Calculated properties

r2SCAN meta-GGA run on Sm8RhPd7Sb16 in I-4m2, No. 119 (remark: 4f moments left out) finished: net magnetic moment μ = 0.00 μB/atom
HSE06 hybrid DFT run on Ag5BiO4 in P2_1/c, No. 14 finished: net magnetic moment μ = 0.00 μB/atom
r2SCAN meta-GGA run on BiScSe in Pnma, No. 62 finished: net magnetic moment μ = 0.00 μB/atom
r2SCAN+rVV10 run on Pr2NBrCl2 in Ibam (remark: 4f moments left out) finished: net magnetic moment μ = 0.00 μB/atom
r2SCAN+rVV10 run on SrAg4Ga2 in I4/mmm, No. 139 finished: net magnetic moment μ = 0.00 μB/atom
r2SCAN meta-GGA run on Hf2SnO5 in Cmmm, No. 65 finished: net magnetic moment μ = 0.00 μB/atom
r2SCAN meta-GGA run on Y4HgS2 in Cmcm finished: net magnetic moment μ = 0.00 μB/atom
r2SCAN meta-GGA run on TiSnS2 in R-3m, No. 166 finished: net magnetic moment μ = 0.00 μB/atom
r2SCAN+rVV10 run on Sc4SnTe3 in I4/mmm, No. 139 finished: net magnetic moment μ = 0.00 μB/atom
r2SCAN meta-GGA run on SmMgCo in Cmcm, No. 63 (remark: 4f moments left out) finished: net magnetic moment μ = 0.00 μB/atom
r2SCAN+rVV10 run on Y2Zn15Ga2 in R-3m, No. 166 finished: net magnetic moment μ = 0.00 μB/atom
r2SCAN meta-GGA run on LaCoGeN in P4/nmm, No. 129 finished: net magnetic moment μ = 0.00 μB/atom
r2SCAN+rVV10 run on orthorhombic Ca2Si in Pnma finished: net magnetic moment μ = 0.00 μB/atom
r2SCAN meta-GGA run on Ca4Ta6O19 in I23 finished: net magnetic moment μ = 0.00 μB/atom
r2SCAN meta-GGA run on LiCu2PS4 in I-42m, No. 121 finished: net magnetic moment μ = 0.00 μB/atom
r2SCAN0 run on Ba3BiMg8(PO4)8 in P-1, No. 2 (remark: the magnetic order is undecided) finished: net magnetic moment μ = 0.02 μB/atom
r2SCAN meta-GGA run on MnAl7Ru8O32 in P-1, No. 2 (remark: the magnetic order is undecided) finished: net magnetic moment μ = 0.00 μB/atom
r2SCAN meta-GGA run on Mn31InN32 in I4/mmm, No. 139 finished: net magnetic moment μ = 0.07 μB/atom
r2SCAN+rVV10 run on β-NaGaO2 finished: net magnetic moment μ = 0.00 μB/atom
r2SCAN meta-GGA run on Fe3GaAl2 in Pmmm, No. 47 finished: net magnetic moment μ = 0.00 μB/atom
HSE06 hybrid DFT run on Cs2Mg2W3O12 in P2_13, No. 198 finished: net magnetic moment μ = 0.00 μB/atom
rev-vdW-DF2 run on Cu2Zn in P-3m1, No. 164 finished: net magnetic moment μ = 0.00 μB/atom
r2SCAN meta-GGA run on InAsTe3 in R3m, No. 160 finished: net magnetic moment μ = 0.00 μB/atom
r2SCAN meta-GGA run on CaRu4As12 in Im-3, No. 204 finished: net magnetic moment μ = 0.00 μB/atom